BiSb3Se3Te3 in Cm, P substituting for Te (site 3 of 3), 1 in 9
functional: PET-OMat-S (machine-learned potential)
remark: doubtful: it includes the strain energy of another functional's geometry
substitution energy: 0.9 eV

WSeTe in P63mc, As replacing Se (As_Se), sublattice concentration 1/8
functional: r²SCAN+D3(BJ)
substitution energy: 1.4 eV

Sn2S2SeTe in P3m1, Sb replacing Te (Sb_Te), 1 in every 4, with +1% equibiaxial strain parallel to (0001) in the ordered crystal's frame
functional: PET-OMat-S (machine-learned potential)
remark: doubtful: it includes the strain energy of another functional's geometry
substitution energy: 0.5 eV

HfSiC2 in R3m, As replacing C (As_C) (next to 1 Hf and 3 Si), sublattice concentration 1/14
functional: LDA
substitution energy: -0.5 eV